Calculated properties

At the TPSSh level, β-O (R-3m) (under 0.5 GPa) shows a calculated band gap of 3.1 eV.
According to PBEsol+DMFT, ZnNiN (P4/mmm) (keeping the MgNiN lattice) has a largest lasting moment of a d shell in the paramagnet of 0.211 μB, a largest instantaneous moment of a d shell of 1.032 μB and a mass enhancement of the quasiparticles of 1.594.
According to BLYP, CaNi3Si2 (P6/mmm) has a volume of 15 Å³ per atom.
At the GGA-PBEsol level, MgSn (Pm-3m) shows a density of states within about 0.2 eV of the Fermi level of 0.480 states/eV per atom.